{"formula": "TiO2", "sg": "Cmmm", "xc": "r2SCAN", "density [g/cm³]": 3.71, "energy above competing phases [meV/atom]": 106, "cohesive energy [eV/atom]": 6.68, "expt.": "TiO2 (phase not stated): density 4.17 g/cm³; TiO2 (rutile, P42/mnm): cohesive energy 6.6 eV per atom"}
{"formula": "Ca2Pt2Sb", "sg": "C2/c", "xc": "r2SCAN", "density [g/cm³]": 8.82, "energy above competing phases [meV/atom]": 22, "cohesive energy [eV/atom]": 4.69, "states at Fermi level [per eV per atom]": 0.39}
{"formula": "lanthanum gallium aluminum oxide La2GaAlO6", "sg": "R-3, No. 148", "xc": "r2SCAN", "density [g/cm³]": 6.89, "energy above competing phases [meV/atom]": 4, "cohesive energy [eV/atom]": 6.42}
{"formula": "intermetallic Ca2Mg7Hg2", "sg": "Ibam, No. 72", "xc": "r2SCAN", "density [g/cm³]": 3.98, "energy above competing phases [meV/atom]": 58, "cohesive energy [eV/atom]": 1.73, "states at Fermi level [per eV per atom]": 0.50}
{"formula": "rhenium iridium boride ReIrB4", "sg": "Pmm2, No. 25", "xc": "r²SCAN+rVV10", "density [g/cm³]": 12.61, "energy above competing phases [meV/atom]": 60, "cohesive energy [eV/atom]": 7.05, "states at Fermi level [per eV per atom]": 0.33}
{"formula": "Li2NiSi2", "sg": "I41/amd", "xc": "r2SCAN", "density [g/cm³]": 3.28, "energy above competing phases [meV/atom]": 86, "cohesive energy [eV/atom]": 3.72, "states at Fermi level [per eV per atom]": 0.33}
{"formula": "titanium molybdenum silicide Ti2Mo3Si3", "sg": "P1, No. 1", "xc": "r²SCAN+rVV10", "density [g/cm³]": 6.77, "cohesive energy [eV/atom]": 5.91, "states at Fermi level [per eV per atom]": 0.574}
{"formula": "lithium nickel iridium hydride Li2NiIrH6", "sg": "Fm-3m, No. 225", "xc": "r2SCAN", "density [g/cm³]": 6.06, "energy above competing phases [meV/atom]": 43, "cohesive energy [eV/atom]": 3.21, "states at Fermi level [per eV per atom]": 0.14}
{"formula": "rhenium aluminum boride Re2AlB", "sg": "P63/mmc, No. 194", "xc": "r2SCAN", "density [g/cm³]": 13.38, "cohesive energy [eV/atom]": 6.29, "states at Fermi level [per eV per atom]": 0.80}
{"formula": "lithium nickel zirconium nitride LiNiZrN2", "sg": "P3m1, No. 156", "case": "without spin polarization", "xc": "r2SCAN", "density [g/cm³]": 5.80, "cohesive energy [eV/atom]": 5.20, "states at Fermi level [per eV per atom]": 0.31}
{"formula": "thulium(III) sulfide (Tm2S3)", "sg": "P21/m, No. 11", "xc": "r2SCAN", "density [g/cm³]": 6.53, "energy above competing phases [meV/atom]": 21, "expt.": "density 6.27 g/cm³ (Ho2S3 type)"}
{"formula": "ZrLuO3I", "sg": "C2/m, No. 12", "xc": "optB86b-vdW", "density [g/cm³]": 6.83, "energy above competing phases [meV/atom]": 76}
{"formula": "LuScS2", "sg": "P63/mmc", "xc": "r2SCAN", "density [g/cm³]": 6.29, "energy above competing phases [meV/atom]": 35, "cohesive energy [eV/atom]": 5.63, "states at Fermi level [per eV per atom]": 0.20}
{"formula": "MgZr2CF4", "sg": "P-3m1", "xc": "r²SCAN+rVV10", "density [g/cm³]": 4.84, "energy above competing phases [meV/atom]": 77, "cohesive energy [eV/atom]": 6.06, "states at Fermi level [per eV per atom]": 0.16}
{"formula": "Ga2BaSiS6", "sg": "P1, No. 1", "xc": "r²SCAN+rVV10", "density [g/cm³]": 3.64, "energy above competing phases [meV/atom]": -29, "cohesive energy [eV/atom]": 4.40, "expt.": "Ga2BaSiS6 (trigonal, R3): density 3.622 g/cm³ (calculated from lattice parameters, X-ray)"}
{"formula": "Cs2CaSiO4", "sg": "Pnma", "xc": "r2SCAN", "density [g/cm³]": 4.36, "energy above competing phases [meV/atom]": 16, "cohesive energy [eV/atom]": 5.13}